Computed values

## intermetallic VNiGa [I4mm], (110) face, 15.1 Å thick
GGA-PBEsol results
density of states within about 0.2 eV of the Fermi level: 0.852 states/eV per atom

## intermetallic ScTi4Ir5 [P4/mmm], (110) face, 8.3 Å thick
r2SCAN+SOC results
remark: doubtful
density of states within about 0.2 eV of the Fermi level: 0.645 states/eV per atom

## ScCo2BSi [I4mm], (100) surface, 5.4 Å film
GAM results
density of states within about 0.2 eV of the Fermi level: 0.746 states/eV per atom

## intermetallic SrPdNiZn [R3m], (11-20) face, 4.3 Å thick
HSE results
density of states within about 0.2 eV of the Fermi level: 0.417 states/eV per atom

## intermetallic Hf2Ga2Al [Fdd2], (100) face, 7.0 Å thick
HSE results
density of states within about 0.2 eV of the Fermi level: 0.466 states/eV per atom

## intermetallic ScZr5Rh6 [Cmmm], (010) face, 20.7 Å thick
HSEsol results
density of states within about 0.2 eV of the Fermi level: 0.624 states/eV per atom

## intermetallic Sr2In3Bi2 [C2/m], (100) face, 16.8 Å thick
MS1 results
density of states within about 0.2 eV of the Fermi level: 0.411 states/eV per atom

## nickel tungsten phosphide (NiWP2) [P63/mmc], (10-10) face, 5.7 Å thick
r2SCAN+rVV10 results
density of states within about 0.2 eV of the Fermi level: 0.621 states/eV per atom

## intermetallic TiV2Mo, thin film exposing the (110) face, ~9 Å thick
r²SCAN results
density of states within about 0.2 eV of the Fermi level: 1.563 states/eV per atom

## Ni2Si (dinickel silicide) [Fm-3m], (111) face, 6.1 Å thick
vdW-DF3-opt1 results
density of states within about 0.2 eV of the Fermi level: 0.313 states/eV per atom

## intermetallic AuGa [P63/mmc], (10-10) face, 10.0 Å thick
r2SCAN+SOC results
density of states within about 0.2 eV of the Fermi level: 0.414 states/eV per atom

## intermetallic Ta2WMo6 [C2/m], (100) face, 12.2 Å thick
r2SCAN+SOC results
density of states within about 0.2 eV of the Fermi level: 0.614 states/eV per atom

## Ir3InAl2 [P4/mmm]
WC results
density of states within about 0.2 eV of the Fermi level: 0.288 states/eV per atom

## indium vanadium selenide (InVSe2) [P-6m2], (11-20) face, 4.9 Å thick
GGA-PBEsol results
density of states within about 0.2 eV of the Fermi level: 0.432 states/eV per atom

## intermetallic YTi2Al4 [I4/mmm]
BLYP results
density of states within about 0.2 eV of the Fermi level: 1.047 states/eV per atom

## intermetallic CaGa2Al2 [P4/nmm], (100) face, 8.6 Å thick
rVV10 results
density of states within about 0.2 eV of the Fermi level: 0.410 states/eV per atom

## intermetallic Ir4Ni5 [I4/mmm], (110) face, 22.0 Å thick
GGA-PBEsol results
density of states within about 0.2 eV of the Fermi level: 1.589 states/eV per atom

## intermetallic Ba4Sr3Ca2 [C2/m], (010) face, 6.7 Å thick
HSE results
density of states within about 0.2 eV of the Fermi level: 1.099 states/eV per atom

## Pd5Au [Cmmm], (100) surface, 7.8 Å film
SG4 results
density of states within about 0.2 eV of the Fermi level: 1.907 states/eV per atom

## gold tin phosphide (AuSn5P4) [I4/mmm], (110) face, 11.1 Å thick
r2SCAN+SOC results
density of states within about 0.2 eV of the Fermi level: 0.387 states/eV per atom

## intermetallic Hf2TaIr [P4/mmm], (110) face, 4.6 Å thick
GGA-PBEsol results
density of states within about 0.2 eV of the Fermi level: 0.870 states/eV per atom

## intermetallic Mn4FePtNi4 [P4mm]
HSE results
density of states within about 0.2 eV of the Fermi level: 0.168 states/eV per atom
spin polarisation near the Fermi level: 31.68 %
largest spin moment on one atom: 3.947 μB

## intermetallic Ru5Rh [R32], (10-10) face, 6.7 Å thick
r2SCAN+D3(BJ) results
density of states within about 0.2 eV of the Fermi level: 1.298 states/eV per atom

## barium silver indium selenide (BaAg2InSe4) [I-42m]
GGA-PBEsol results
density of states within about 0.2 eV of the Fermi level: 0.310 states/eV per atom
shear modulus (Hill average): 17.59 GPa
Young's modulus (Hill average): 46.95 GPa
elastic constant C11: 95.19 GPa
elastic constant C12: 63.09 GPa
elastic constant C13: 26.14 GPa